{"compound": "Si2AsP", "space_group": "Cm", "system": "free-standing 2D crystal, thickness of 2 layers", "method": "vdW-DF-cx", "remark": "doubtful", "VBM depth below vacuum [eV]": 5.3}
{"compound": "antimony(III) telluride", "space_group": "Pnma", "system": "free-standing 2D crystal, thickness of 3 layers", "method": "HSE06@PBE", "VBM depth below vacuum [eV]": 4.6}
{"compound": "(1 0 0)-oriented Ga5P4Sb surface", "space_group": "Imm2", "system": "thickness t = 4.0 Å", "method": "PBE", "VBM depth below vacuum [eV]": 5.4}
{"compound": "molybdenum disulphide", "system": "free-standing 2D crystal", "method": "PBE", "VBM depth below vacuum [eV]": 5.9}
{"compound": "(11-20)-oriented copper indium oxide surface", "space_group": "P3m1", "system": "thickness t = 3.5 Å", "method": "PBE+D3(BJ)", "VBM depth below vacuum [eV]": 4.9}
{"compound": "hexagonal-diamond Ge", "space_group": "P63/mmc", "system": "(11-20) surface, 6.0 Å film, hydrogen-capped", "method": "r2SCAN", "VBM depth below vacuum [eV]": 5.1}
{"compound": "(0 1 0)-oriented tantala surface", "space_group": "Cmmm", "system": "thickness t = 6.5 Å", "method": "PBEsol", "VBM depth below vacuum [eV]": 5.7}
{"compound": "ZnTiO2Cl2", "system": "Br substituting for Cl (next to 2 Ti) in a sheet, 1 in 8", "method": "PBEsol", "remark": "doubtful", "VBM depth below vacuum [eV]": 7.4}
{"compound": "(11-20)-oriented MgZnSe2 surface", "space_group": "R3m", "system": "thickness t = 12.2 Å", "method": "HSE06", "VBM depth below vacuum [eV]": 6.6}
{"compound": "Zn6P3ICl2", "system": "sheet", "method": "HSE06@PBE", "remark": "doubtful", "VBM depth below vacuum [eV]": 4.5}
{"compound": "In2AsSb", "space_group": "Pmn21", "system": "(100) surface, 9.1 Å film", "method": "rev-vdW-DF2", "VBM depth below vacuum [eV]": 4.9}
{"compound": "(1 1 0)-oriented lithium hydride surface", "space_group": "Fm-3m", "system": "thickness t = 5.6 Å", "method": "PBE", "VBM depth below vacuum [eV]": 4.3}